Simulation summary

## BiNi2Sc4Zr (space group I4/mcm)
DFT-r2SCAN results
states at the Fermi level per eV per atom of its element (Sc 3d): 0.83
states at the Fermi level per eV per atom of its element (Zr 4d): 1.05
states at the Fermi level per eV per atom of its element (Ni 3d): 0.29
states at the Fermi level per eV per atom of its element (Bi 6s): 0.005
states at the Fermi level per eV per atom of its element (Bi 6p): 0.074